Zr2Pd9Ga (P4/mmm), point defect Ta(Zr), 1 out of 4 by r2SCAN meta-GGA => substitutional energy 1.37 eV
Cs2KNiF6 (1 1 0) (Fm-3m), t_film = 6.3 Å by WC => E_vac − E_VBM 4.69 eV